Calculated properties

Formula & Space group & Functional & Result \\
\hline
tetragonal Be$_{2}$Pt$_{2}$LaC & I4/mmm & DFT-PBEsol & volume 14.5 Å³/atom \\
monoclinic BeLiF$_{3}$ & Cc & DFT-r2SCAN & electronic permittivity 1.72 \\
K3Na(SO4)2 & P-3m1 & r2SCAN+rVV10 & energy of formation -2.01 eV/atom \\
tetragonal PdAgRb$_{2}$Cl$_{5}$ & P4/mmm & DFT (LDA) & energy of formation -1.33 eV/atom \\